First-principles data

Formula & Symmetry & System & Functional & Surface energy per unit area [J/m2] & observed \\
\hline
ZrO2(010) surface & C2/m, monoclinic & d_slab = 10.4 Å & r2SCAN meta-GGA & 1.58 & ZrO2 (amorphous): mean surface energy 0.5 J/m² (surface in air, drop solution calorimetry) \\